| Compound | Space group | Case | Method | E_f [eV] |
|---|---|---|---|---|
| monoclinic Bi2AgLiSe4 | P2/m | neutral V_{Bi} (site 2 of 2), 32-atom supercell, referenced to the pure elements | MACE-MPA-0+D3(BJ) (machine-learned potential) | 2.38 |